Q: What does ωB97M-V//ωB97X-D3(BJ) give for the gas-phase ion-pair formation e⁻ + CFI2 → CFI⁺ + I⁻ + e⁻ (remark: not checked against measurements)?
A: The thermochemical threshold energy at 0 K is 7.74 eV.

Task: estimate the r2SCAN-D4//ωB97X-D3(BJ) result for the gas-phase DEA reaction InCl2Br + e⁻ → InCl2⁻ + Br (remark: not checked against measurements).
Answer: thermochemical threshold energy at 0 K -0.05 eV

Task: estimate the B2GP-PLYP-D3(BJ)//ωB97X-D3(BJ) result for the electron-impact fragmentation of SiH3F gas into the cation SiH2F⁺ and the atomic anion H⁻ (remark: not checked against measurements).
Answer: thermochemical threshold energy at 0 K 11.43 eV

Q: What does ωB97M-V//ωB97X-D3(BJ) give for the gas-phase dissociative electron attachment e⁻ + Rh(hfac)(C2H4) → Rh(C2H4)⁻ + hfac (hfac: hexafluoroacetylacetonato) (remark: not checked against measurements; spin-contaminated)?
A: The thermochemical threshold energy at 0 K is 3.40 eV.

Task: estimate the B2GP-PLYP-D3(BJ)//ωB97X-D3(BJ) result for the gas-phase dissociative ionization e⁻ + GeMe(NH2)3 → Ge(NH2)3⁺ + CH3 + 2 e⁻ (remark: not checked against measurements).
Answer: thermochemical threshold energy at 0 K 9.30 eV

Task: estimate the r2SCAN-D4//ωB97X-D3(BJ) result for the gas-phase dissociative electron attachment e⁻ + HfCp2Br2 → HfCp2Br⁻ + Br (remark: not checked against measurements).
Answer: thermochemical threshold energy at 0 K 3.42 eV

Q: What does ωB97M-V//ωB97X-D3(BJ) give for the gas-phase dissociative ionization e⁻ + TiMeF → TiMe + F⁺ + 2 e⁻ (remark: not checked against measurements)?
A: The thermochemical threshold energy at 0 K is 23.82 eV.

Task: estimate the r2SCAN-D4//ωB97X-D3(BJ) result for the gas-phase dissociative electron attachment e⁻ + dmp → (CH3)2NCH2CH2⁻ + CH2 (parent molecule: 3-dimethylaminopropyl radical) (remark: not checked against measurements).
Answer: thermochemical threshold energy at 0 K 3.87 eV